Calculated properties

compound  functional  bulk modulus B0 [GPa]
spinel CuCr₂Te₄  r2SCAN meta-GGA  61